Compound, Symmetry, Method, Energy separation between the spin-up and spin-down valence band maxima [eV], Fully spin-polarised energy range at the bottom of the conduction band [eV]
trigonal CsRbNbF6 (cesium rubidium niobium fluoride), P-31c, r2SCAN, 5.36, 0.43
monoclinic Cl6HPu, C2/c, r2SCAN+rVV10, 0.20, 0.70